Q: What does EAM (force field) give for WPd3Cu2 (P4/mmm) (remark: doubtful: it relaxed to a cell whose proportions differ from the given one's by over 8%)?
A: The C44 is 68.14 GPa, the polycrystalline Poisson's ratio ν (Hill average) is 0.384, the isotropic aggregate VP is 4.173 km/s, the transverse acoustic velocity vT in polycrystalline form is 1.812 km/s and the Debye temperature (elastic) is 249.4 K.

Q: What does PBEsol+D3(BJ) give for Ba4Bi2O (I4mm)?
A: The calculated energy gap is 0.8 eV.

Q: What does DFT-PBEsol give for the (11-20) surface of Ti4GaAlN2 (P-6m2) (5.9 Å film)?
A: The density of states N(E) averaged over approximately EF ± 0.2 eV is 0.683 states/eV per atom.

Task: estimate the DFT (r2SCAN) result for neutral V(La) (site 1 of 2) in La8Ge5As (I-4) (supercell size: 28 atoms, reference: pure elements).
Answer: formation energy 2.8 eV

Q: What does DFT (r2SCAN) give for RaTe (Fm-3m)?
A: The arithmetic mean of the Voigt and Reuss shear moduli is 16.23 GPa, the isotropic Young's modulus in the Voigt–Reuss–Hill (VRH) scheme is 40.95 GPa, the C11 is 68.04 GPa, the C12 is 8.90 GPa, the C44 is 10.61 GPa and the polycrystalline Poisson's ratio ν (Hill average) is 0.262.

Q: What does MACE-MPA-0 (machine-learned potential) give for the (010) surface plane of AgIn5 (Cmmm) (d_slab = 13.1 Å)?
A: The γ_surf is 0.3 J m⁻².

Task: estimate the HSE12s result for Pt(Ag) (site 1 of 3) in Sc6IrAg5 (Immm) (sublattice concentration 1/10).
Answer: density of states N(E) averaged over approximately EF ± 0.4 eV 0.535 states/eV per atom

Task: estimate the DFT-PBEsol result for YZr4N4 (I4/m).
Answer: density of states N(E) averaged over approximately EF ± 0.4 eV 0.340 states/eV per atom

Task: estimate the DFT (r2SCAN) result for the (100) surface of ScCo4Sb2 (P42/mnm) (7.3 Å film).
Answer: γ_surf 1.1 J m⁻²

Q: What does hybrid DFT (HSE06) give for Hf6InAl (P4/mmm)?
A: The density of states N(E) averaged over approximately EF ± 0.4 eV is 0.676 states/eV per atom.

Task: estimate the DFT-PBEsol result for the (10-10) surface of MgCdZnSe3 (P63mc) (3.6 Å film).
Answer: E_vac − E_VBM 5.7 eV

Q: What does hybrid DFT (HSE06) give for the (100) surface plane of Cs2TlVSe4 (I-42m) (d_slab = 12.7 Å)?
A: The electron affinity (EA) is 3.4 eV.

Task: estimate the DFT (r2SCAN) result for the (100) surface plane of FeCoPt4Ni2 (I4/mmm) (d_slab = 9.5 Å).
Answer: net spin moment 1.1 μB/atom

Task: estimate the PBEsol+D3 result for Ga6AlP2As5 (Cm).
Answer: calculated widest DOS gap near the Fermi level EF 0.978 eV and calculated electronic gap between occupied and empty levels 0.978 eV

Q: What does WC give for Cd substituting for Mg in SrMg4Y3 (P4/mmm) (1 in 16) (remark: doubtful: it includes the strain energy of another functional's geometry)?
A: The energy of substitution is -0.6 eV.

Task: estimate the DFT (r2SCAN) result for C(Si) in Ti5Si3 (P63/mcm) (doped with 16.7% carbon).
Answer: density of states N(E) averaged over approximately EF ± 0.4 eV 0.641 states/eV per atom

Q: What does DFT (LDA) give for a two-dimensional crystal of InGaS2 (Cm) (thickness of 2 layers) (remark: doubtful)?
A: The electron affinity (EA) is 3.8 eV.

Task: estimate the DFT (r2SCAN) result for a thin (001)-oriented layer of TaV5W6 (~13 Å thick ({110} of the parent cubic lattice)).
Answer: work function 4.9 eV

Q: What does rev-vdW-DF2 give for SnGe7Se8 (Cm)?
A: The calculated energy gap is 0.6 eV.

Task: estimate the r²SCAN+rVV10 result for neutral V(Cd) (site 2 of 2) in Cd3S2Se (Immm) (supercell size: 30 atoms, reference: pure elements) (remark: doubtful: it includes the strain energy of another functional's geometry).
Answer: formation energy 3.1 eV

Task: estimate the optB86b-vdW result for I(Cl) (site 1 of 2) in Na2CaGeCl6 (R3) (sublattice concentration 1/24).
Answer: calculated widest DOS gap near the Fermi level EF 3.754 eV and calculated electronic gap between occupied and empty levels 3.754 eV

Q: What does MS-B86bl give for the (100) surface of CaRuCoSi2 (I-4m2) (6.0 Å film) (remark: doubtful: it includes the strain energy of another functional's geometry)?
A: The γ_surf is 1.9 J m⁻².

Task: estimate the hybrid DFT (HSE06) result for the (101) surface of LaPd4Sn2 (I4/mcm) (8.8 Å film) (remark: doubtful: it includes the strain energy of another functional's geometry).
Answer: γ_surf 1.2 J m⁻²

Task: estimate the optB88-vdW result for K3ZrTa2O9 (P-3m1).
Answer: density of states N(E) averaged over approximately EF ± 0.4 eV 0.407 states/eV per atom